Computed values

Task: estimate the LDA (VWN) result for the W-Mo-Ir-Pt compound WMoIrPt (No. 25) (+2% [001] uniaxial strain).
Answer: DOS near EF (about ±0.2 eV) 0.521 states/eV per atom and mean carrier speed at the Fermi energy 5.299 10⁵ m/s

Task: estimate the PET-MAD-S 1.6 (machine-learned potential) result for In3GaSb4 (P3m1) (+1.5% biaxial strain in the (0001) plane).
Answer: strain-induced change in total energy 4.354 meV/atom and average in-plane normal stress (+ tensile, − compressive) 1.365 GPa

Q: What does PBE0@PBE give for tin sulfide (SnS₂) (No. 227) (+1.6% [111] uniaxial strain)?
A: The calculated Eg^dir is 2.793 eV.
In the lab, unstrained SnS2 (CdI2 type, P-3m1) shows a smallest direct gap of 2.88 eV (single crystal, forbidden direct transitions, optical absorption).

Q: What does vdW-DF give for In2Ga3N5 (C2)?
A: The electron band mass is 0.05 mₑ.